* the reactant complex of the gas-phase insertion TiI4 + GeH2 → Ti(GeH2I)I3, singlet: ωB97X-D3(BJ) Ti-I distance (bond that the reaction breaks) 2.65 Å, Ti-I Mayer bond order (bond that the reaction breaks) 0.86, Ti-Ge distance (bond that the reaction forms) 3.17 Å, Ti-Ge Mayer bond order (bond that the reaction forms) 0.30, Ge-I distance (bond that the reaction forms) 2.68 Å, Ge-I Mayer bond order (bond that the reaction forms) 0.64
* the transition state of the gas-phase ligand exchange TiH3I + SiH4 → TiH4 + SiH3I, singlet path: ωB97X-D3(BJ) Ti-I distance (breaking bond) 2.73 Å, Ti-I Mayer bond order (breaking bond) 0.62, Si-H distance (breaking bond) 1.70 Å, Si-H Mayer bond order (breaking bond) 0.43, Ti-H distance (forming bond) 1.75 Å, Ti-H Mayer bond order (forming bond) 0.48
* reactant-side complex (gas-phase insertion, TiI4 + SiHCl → Ti(SiHClI)I3), in the singlet electronic state: ωB97X-D3(BJ) Ti-I distance (bond that the reaction breaks) 2.64 Å, Ti-I Mayer bond order (bond that the reaction breaks) 0.86, Ti-Si distance (bond that the reaction forms) 3.17 Å, Ti-Si Mayer bond order (bond that the reaction forms) 0.26, Si-I distance (bond that the reaction forms) 2.64 Å, Si-I Mayer bond order (bond that the reaction forms) 0.70